PBE gives a neutral Ni vacancy (site 4 of 4) in Pt3Ni5Si8 in Cm (32-atom cell) a DOS near EF (about ±0.4 eV) of 0.301 states/eV per atom. PBE+D3(BJ) predicts that Cu2SeTe in Pmm2 has a DOS near EF (about ±0.4 eV) of 0.443 states/eV per atom. PBEsol gives Br substituting for Te (7-fold site) in Rh3Te2 in Cmcm (12.5% Br) a DOS near EF (about ±0.4 eV) of 0.695 states/eV per atom. LDA predicts that RhPtO4 (rhodium platinum oxide) in Cmmm, no. 65 has a DOS near EF (about ±0.4 eV) of 0.631 states/eV per atom. r2SCAN gives a sheet of Sn2GeTe2Se4 a DOS near EF (about ±0.4 eV) of 0.271 states/eV per atom. WC predicts that a copper-for-palladium substitution in Ba2Pd4BiAs3 (barium palladium bismuth arsenide) in I4mm, no. 107 (doped with 25% copper) has a DOS near EF (about ±0.4 eV) of 0.374 states/eV per atom. TPSS predicts that a niobium-for-titanium substitution in ScTiH4 (scandium titanium hydride) in R-3m, no. 166 (substitution level 1/4) has a DOS near EF (about ±0.4 eV) of 0.309 states/eV per atom. r2SCAN gives Cd substituting for In (6-fold site) in Ni2In3 in P-3m1 (1 in 18) a DOS near EF (about ±0.4 eV) of 0.358 states/eV per atom. LDA gives the (10-10) surface of WN in P63mc (10.1 Å film) a DOS near EF (about ±0.4 eV) of 0.622 states/eV per atom. PBE predicts that a gallium-for-indium substitution in ordered Al0.75In0.25 in R-3m, no. 166 (biaxial ε∥ = -1.5% on (111), doping level 1/9) has a DOS near EF (about ±0.4 eV) of 0.443 states/eV per atom. PBEsol gives Sn substituting for In in Nb3In in Pm-3n (1 in 8) a DOS near EF (about ±0.4 eV) of 1.277 states/eV per atom. PBEsol gives intermetallic Li2MgMnPd4 in R-3m, no. 166 a DOS near EF (about ±0.4 eV) of 0.266 states/eV per atom, a spin polarisation in the vicinity of the Fermi level of -5.24 % and a maximum atom-resolved spin moment of 3.827 Bohr magnetons.